First-principles data

a shorted capacitor of polar (Pca21) Hf0.5Zr0.5O2 (001) between W(110) electrodes, 8 cation planes thick, ordered alloy, bcc W strained to fit the film, abrupt single-domain model, polarization counted from cubic fluorite, polarized from bottom to top, with one O moved from the film's outermost layer into the electrode at the bottom interface, one per 79 Å², neutral cell, planes counted from the interface that the polarization points away from / r2SCAN+rVV10 (remark: not checked against measurements; the moved atom left the layer that it was put in) / avg. cation Bader charge, cation plane no. 1: 2.42 e / avg. cation Bader charge, cation plane no. 2: 2.67 e / avg. cation Bader charge, cation plane no. 3: 2.67 e / avg. cation Bader charge, cation plane no. 4: 2.67 e / avg. cation Bader charge, cation plane no. 5: 2.67 e / avg. cation Bader charge, cation plane no. 6: 2.67 e
tetragonal (P4mm) BaTiO3(001) sandwiched between short-circuited Pt(001) electrodes, 21 cation planes thick, ending in BaO, fcc Pt strained to fit the film, abrupt single-domain model, planes counted from the interface that the polarization points away from / r2SCAN+rVV10 (remark: not checked against measurements) / avg. cation Bader charge, cation plane no. 1: 1.50 e / avg. cation Bader charge, cation plane no. 2: 2.27 e / avg. cation Bader charge, cation plane no. 3: 1.57 e / avg. cation Bader charge, cation plane no. 4: 2.28 e / avg. cation Bader charge, cation plane no. 5: 1.56 e / avg. cation Bader charge, cation plane no. 6: 2.28 e
(001)-oriented SrRuO3/P4mm-PbTiO3/SrRuO3 heterostructure with RuO2-terminated electrodes under short-circuit boundary conditions, film: 17 cation layers, termination: PbO, biaxial strain: -3%, electrodes: SrRuO3 (cubic perovskite) strained to the film, model: abrupt single-domain, layer order: interface to interface in the direction of P / r2SCAN+rVV10 (remark: not checked against measurements) / avg. cation Bader charge, cation plane no. 1: 1.46 e / avg. cation Bader charge, cation plane no. 2: 2.27 e / avg. cation Bader charge, cation plane no. 3: 1.43 e / avg. cation Bader charge, cation plane no. 4: 2.27 e / avg. cation Bader charge, cation plane no. 5: 1.43 e / avg. cation Bader charge, cation plane no. 6: 2.27 e
metal–ferroelectric–metal stack (P4mm PbZr0.5Ti0.5O3 (001) film, RuO2 (101) electrodes with O termination, short-circuited), 11 cation planes thick, ending in PbO, ordered alloy, rutile RuO2 strained to fit the film, single domain, planes counted from the interface that the polarization points away from / r2SCAN+rVV10 (remark: not checked against measurements; the electrode is strained by up to 5.5%; an interface reacted) / avg. cation Bader charge, cation plane no. 1: 1.47 e / avg. cation Bader charge, cation plane no. 2: 2.43 e / avg. cation Bader charge, cation plane no. 3: 1.41 e / avg. cation Bader charge, cation plane no. 4: 2.46 e / avg. cation Bader charge, cation plane no. 5: 1.40 e / avg. cation Bader charge, cation plane no. 6: 2.46 e
a shorted capacitor of polar (Pca21) ZrO2 (001) between Si-ended NiSi2(001) electrodes, 8 cation planes thick, fluorite-type NiSi2 strained to fit the film, abrupt single-domain model, polarization counted from cubic fluorite, planes counted from the interface that the polarization points away from / r2SCAN+rVV10 (remark: not checked against measurements; the electrode is strained by up to 5.8%; an electrode reconstructed) / avg. cation Bader charge, cation plane no. 1: 2.58 e / avg. cation Bader charge, cation plane no. 2: 2.68 e / avg. cation Bader charge, cation plane no. 3: 2.68 e / avg. cation Bader charge, cation plane no. 4: 2.68 e / avg. cation Bader charge, cation plane no. 5: 2.68 e / avg. cation Bader charge, cation plane no. 6: 2.68 e
a shorted capacitor of wurtzite Al0.67Sc0.33N (0001) between Al(111) electrodes, 8 cation planes thick, ordered alloy with zigzag chains of the rarer cation, fcc Al strained to fit the film, abrupt single-domain model, with 1 N removed and 1 O added for each outermost cation at its top interface, polarized toward the top interface, planes counted from the interface that the polarization points away from / r2SCAN+rVV10 (remark: not checked against measurements; an electrode reconstructed) / avg. cation Bader charge, cation plane no. 1: 2.22 e / avg. cation Bader charge, cation plane no. 2: 2.23 e / avg. cation Bader charge, cation plane no. 3: 2.23 e / avg. cation Bader charge, cation plane no. 4: 2.23 e / avg. cation Bader charge, cation plane no. 5: 2.23 e / avg. cation Bader charge, cation plane no. 6: 2.23 e
polar Pca2_1 Hf0.5Zr0.5O2(001) slab between the (110) faces of two molybdenum electrodes shorted together, 8 cation planes thick, ordered alloy, bcc Mo strained to fit the film, abrupt single-domain model, polarization counted from cubic fluorite, with La in place of all the outermost cations and 1/2 O removed for each outermost cation at its top interface, polarized away from the top interface, planes counted from the interface that the polarization points away from / r2SCAN+rVV10 (remark: not checked against measurements) / avg. cation Bader charge, cation plane no. 1: 1.98 e / avg. cation Bader charge, cation plane no. 2: 2.65 e / avg. cation Bader charge, cation plane no. 3: 2.67 e / avg. cation Bader charge, cation plane no. 4: 2.67 e / avg. cation Bader charge, cation plane no. 5: 2.67 e / avg. cation Bader charge, cation plane no. 6: 2.67 e
polar Pca2_1 ZrO2(001) slab between the (110) faces of two niobium electrodes shorted together, 8 cation planes thick, bcc Nb strained to fit the film, abrupt single-domain model, polarization counted from cubic fluorite, planes counted from the interface that the polarization points away from / r2SCAN+rVV10 (remark: not checked against measurements) / avg. cation Bader charge, cation plane no. 1: 2.36 e / avg. cation Bader charge, cation plane no. 2: 2.68 e / avg. cation Bader charge, cation plane no. 3: 2.68 e / avg. cation Bader charge, cation plane no. 4: 2.68 e / avg. cation Bader charge, cation plane no. 5: 2.68 e / avg. cation Bader charge, cation plane no. 6: 2.68 e
a shorted capacitor of tetragonal (P4mm) BaTiO3 (001) between RuO2-ended SrRuO3(001) electrodes, 17 cation planes thick, ending in BaO, cubic perovskite SrRuO3 strained to fit the film, abrupt single-domain model, with Pb in place of all the outermost cations at its top interface, polarized away from the top interface, planes counted from the interface that the polarization points away from / r2SCAN+rVV10 (remark: not checked against measurements) / avg. cation Bader charge, cation plane no. 1: 1.45 e / avg. cation Bader charge, cation plane no. 2: 2.30 e / avg. cation Bader charge, cation plane no. 3: 1.56 e / avg. cation Bader charge, cation plane no. 4: 2.30 e / avg. cation Bader charge, cation plane no. 5: 1.56 e / avg. cation Bader charge, cation plane no. 6: 2.30 e
tetragonal (P4mm) BaTiO3(001) sandwiched between short-circuited Rh(001) electrodes, 16 cation planes thick, ending in TiO2 below and BaO above, fcc Rh strained to fit the film, abrupt single-domain model, polarized toward the top interface, planes counted from the interface that the polarization points away from / r2SCAN+rVV10 (remark: not checked against measurements) / avg. cation Bader charge, cation plane no. 1: 2.14 e / avg. cation Bader charge, cation plane no. 2: 1.57 e / avg. cation Bader charge, cation plane no. 3: 2.28 e / avg. cation Bader charge, cation plane no. 4: 1.56 e / avg. cation Bader charge, cation plane no. 5: 2.28 e / avg. cation Bader charge, cation plane no. 6: 1.56 e
(001)-oriented ferroelectric BaTiO3 film (P4mm) sandwiched between short-circuited nickel-terminated NiAl(001) electrodes, 16 cation planes thick, ending in TiO2 below and BaO above, CsCl-type NiAl strained to fit the film, abrupt single-domain model, polarized toward the top interface, planes counted from the interface that the polarization points away from / r2SCAN+rVV10 (remark: not checked against measurements) / avg. cation Bader charge, cation plane no. 1: 2.16 e / avg. cation Bader charge, cation plane no. 2: 1.57 e / avg. cation Bader charge, cation plane no. 3: 2.29 e / avg. cation Bader charge, cation plane no. 4: 1.56 e / avg. cation Bader charge, cation plane no. 5: 2.29 e / avg. cation Bader charge, cation plane no. 6: 1.56 e
zero-bias junction of FE Hf0.5Zr0.5O2(001) (Pca2_1) with Ti-terminated TiN(111) on both sides, 8 cation planes thick, ordered alloy, rock-salt TiN strained to fit the film, abrupt single-domain model, polarization counted from cubic fluorite, polarized from bottom to top, with one O vacancy between cation planes 7 and 8 from the bottom, on a site that is fourfold in the bulk, one per 79 Å², neutral cell, planes counted from the interface that the polarization points away from / r2SCAN+rVV10 (remark: not checked against measurements; the film became distorted at an interface) / avg. cation Bader charge, cation plane no. 1: 2.19 e / avg. cation Bader charge, cation plane no. 2: 2.67 e / avg. cation Bader charge, cation plane no. 3: 2.67 e / avg. cation Bader charge, cation plane no. 4: 2.67 e / avg. cation Bader charge, cation plane no. 5: 2.67 e / avg. cation Bader charge, cation plane no. 6: 2.64 e
polar Pca2_1 Hf0.5Zr0.5O2(001) slab between the (110) faces of two iridium electrodes shorted together, abrupt monodomain MFM stack, ordered alloy of 8 cation layers, fcc Ir strained to the ferroelectric's lattice, P with respect to cubic fluorite, layers numbered from tail to head of P / r2SCAN+rVV10 (remark: not checked against measurements) / avg. cation Bader charge, cation plane no. 1: 2.60 e / avg. cation Bader charge, cation plane no. 2: 2.67 e / avg. cation Bader charge, cation plane no. 3: 2.67 e / avg. cation Bader charge, cation plane no. 4: 2.67 e / avg. cation Bader charge, cation plane no. 5: 2.67 e / avg. cation Bader charge, cation plane no. 6: 2.67 e
(0001)-oriented wurtzite-type AlN between Mo-terminated MoN(0001) electrodes at zero bias, 8 cation layers in the film, MoN (NiAs prototype) strained to the film's in-plane lattice, sharp-interface monodomain model, layers indexed from tail to head of P / r2SCAN+rVV10 (remark: not checked against measurements) / avg. cation Bader charge, cation plane no. 1: 2.39 e / avg. cation Bader charge, cation plane no. 2: 2.40 e / avg. cation Bader charge, cation plane no. 3: 2.40 e / avg. cation Bader charge, cation plane no. 4: 2.40 e / avg. cation Bader charge, cation plane no. 5: 2.40 e / avg. cation Bader charge, cation plane no. 6: 2.40 e
a shorted capacitor of wurtzite AlN (0001) between Ir(111) electrodes, 8 cation planes thick, fcc Ir strained to fit the film, abrupt single-domain model, planes counted from the interface that the polarization points away from / r2SCAN+rVV10 (remark: not checked against measurements) / avg. cation Bader charge, cation plane no. 1: 2.40 e / avg. cation Bader charge, cation plane no. 2: 2.40 e / avg. cation Bader charge, cation plane no. 3: 2.40 e / avg. cation Bader charge, cation plane no. 4: 2.40 e / avg. cation Bader charge, cation plane no. 5: 2.40 e / avg. cation Bader charge, cation plane no. 6: 2.40 e
a shorted capacitor of tetragonal (P4mm) PbTiO3 (001) between Rh-ended RhAl(001) electrodes, 16 cation planes thick, ending in TiO2 below and PbO above, CsCl-type RhAl strained to fit the film, abrupt single-domain model, polarized away from the top interface, planes counted from the interface that the polarization points away from / r2SCAN+rVV10 (remark: not checked against measurements; the electrode is strained by up to 7.8%) / avg. cation Bader charge, cation plane no. 1: 1.37 e / avg. cation Bader charge, cation plane no. 2: 2.30 e / avg. cation Bader charge, cation plane no. 3: 1.43 e / avg. cation Bader charge, cation plane no. 4: 2.30 e / avg. cation Bader charge, cation plane no. 5: 1.43 e / avg. cation Bader charge, cation plane no. 6: 2.30 e
polar Pca2_1 Hf0.5Zr0.5O2(111) slab between the (0001) faces of two ruthenium electrodes shorted together, 6 cation planes thick, ordered alloy, hcp Ru strained to fit the film, abrupt single-domain model, polarization counted from cubic fluorite, with 1/2 H added for each outermost cation at its top interface, polarized toward the top interface, planes counted from the interface that the polarization points away from / r2SCAN+rVV10 (remark: not checked against measurements) / avg. cation Bader charge, cation plane no. 1: 2.57 e / avg. cation Bader charge, cation plane no. 2: 2.67 e / avg. cation Bader charge, cation plane no. 3: 2.67 e / avg. cation Bader charge, cation plane no. 4: 2.67 e / avg. cation Bader charge, cation plane no. 5: 2.67 e / avg. cation Bader charge, cation plane no. 6: 2.55 e
(001)-oriented SrNbO3/P4mm-PbZr0.5Ti0.5O3/SrNbO3 heterostructure with SrO-terminated electrodes under short-circuit boundary conditions, 17 cation planes thick, ending in (Zr,Ti)O2, ordered alloy, cubic perovskite SrNbO3 strained to fit the film, abrupt single-domain model, planes counted from the interface that the polarization points away from / r2SCAN+rVV10 (remark: not checked against measurements) / avg. cation Bader charge, cation plane no. 1: 2.45 e / avg. cation Bader charge, cation plane no. 2: 1.40 e / avg. cation Bader charge, cation plane no. 3: 2.46 e / avg. cation Bader charge, cation plane no. 4: 1.40 e / avg. cation Bader charge, cation plane no. 5: 2.46 e / avg. cation Bader charge, cation plane no. 6: 1.40 e
polar Pca2_1 Hf0.5Zr0.5O2(001) slab between the (110) faces of two rhodium electrodes shorted together, abrupt monodomain MFM stack, ordered alloy of 8 cation layers, fcc Rh strained to the ferroelectric's lattice, P with respect to cubic fluorite, layers numbered from tail to head of P / r2SCAN+rVV10 (remark: not checked against measurements) / avg. cation Bader charge, cation plane no. 1: 2.59 e / avg. cation Bader charge, cation plane no. 2: 2.67 e / avg. cation Bader charge, cation plane no. 3: 2.67 e / avg. cation Bader charge, cation plane no. 4: 2.67 e / avg. cation Bader charge, cation plane no. 5: 2.67 e / avg. cation Bader charge, cation plane no. 6: 2.67 e
zero-bias junction of FE Hf0.5Zr0.5O2(001) (Pca2_1) with W-terminated WN(0001) on both sides, 8 cation planes thick, ordered alloy, NiAs-type WN strained to fit the film, abrupt single-domain model, polarization counted from cubic fluorite, planes counted from the interface that the polarization points away from / r2SCAN+rVV10 (remark: not checked against measurements; the electrode is strained by up to 7.2%) / avg. cation Bader charge, cation plane no. 1: 2.50 e / avg. cation Bader charge, cation plane no. 2: 2.66 e / avg. cation Bader charge, cation plane no. 3: 2.67 e / avg. cation Bader charge, cation plane no. 4: 2.67 e / avg. cation Bader charge, cation plane no. 5: 2.67 e / avg. cation Bader charge, cation plane no. 6: 2.67 e
a shorted capacitor of polar (Pca21) Hf0.5Zr0.5O2 (001) between RhAl(110) electrodes, 8 cation planes thick, ordered alloy, CsCl-type RhAl strained to fit the film, abrupt single-domain model, polarization counted from cubic fluorite, polarized from bottom to top, with one O vacancy in the outermost layer at the bottom interface, one per 79 Å², neutral cell, planes counted from the interface that the polarization points away from / r2SCAN+rVV10 (remark: not checked against measurements) / avg. cation Bader charge, cation plane no. 1: 2.49 e / avg. cation Bader charge, cation plane no. 2: 2.67 e / avg. cation Bader charge, cation plane no. 3: 2.67 e / avg. cation Bader charge, cation plane no. 4: 2.67 e / avg. cation Bader charge, cation plane no. 5: 2.67 e / avg. cation Bader charge, cation plane no. 6: 2.67 e
short-circuited TaC(111)/GaN(0001)/TaC(111) capacitor with a wurtzite film and Ta-terminated electrodes, 8 cation planes thick, rock-salt TaC strained to fit the film, single domain, planes counted from the interface that the polarization points away from / r2SCAN+rVV10 (remark: not checked against measurements; an interface reacted) / avg. cation Bader charge, cation plane no. 1: 1.61 e / avg. cation Bader charge, cation plane no. 2: 1.61 e / avg. cation Bader charge, cation plane no. 3: 1.62 e / avg. cation Bader charge, cation plane no. 4: 1.62 e / avg. cation Bader charge, cation plane no. 5: 1.62 e / avg. cation Bader charge, cation plane no. 6: 1.62 e
(001)-oriented LaNiO3/P4mm-BaTiO3/LaNiO3 heterostructure with LaO-terminated electrodes under short-circuit boundary conditions, 17 cation planes thick, ending in TiO2, cubic perovskite LaNiO3 strained to fit the film, abrupt single-domain model, planes counted from the interface that the polarization points away from / r2SCAN+rVV10 (remark: not checked against measurements) / avg. cation Bader charge, cation plane no. 1: 2.31 e / avg. cation Bader charge, cation plane no. 2: 1.56 e / avg. cation Bader charge, cation plane no. 3: 2.30 e / avg. cation Bader charge, cation plane no. 4: 1.56 e / avg. cation Bader charge, cation plane no. 5: 2.30 e / avg. cation Bader charge, cation plane no. 6: 1.56 e
a shorted capacitor of wurtzite AlN (0001) between Al(111) electrodes, 8 cation planes thick, fcc Al strained to fit the film, abrupt single-domain model, polarized from bottom to top, with one N moved from the film's outermost layer into the electrode at the bottom interface, one per 58 Å², neutral cell, planes counted from the interface that the polarization points away from / r2SCAN+rVV10 (remark: not checked against measurements; an electrode reconstructed) / avg. cation Bader charge, cation plane no. 1: 2.17 e / avg. cation Bader charge, cation plane no. 2: 2.40 e / avg. cation Bader charge, cation plane no. 3: 2.40 e / avg. cation Bader charge, cation plane no. 4: 2.40 e / avg. cation Bader charge, cation plane no. 5: 2.40 e / avg. cation Bader charge, cation plane no. 6: 2.40 e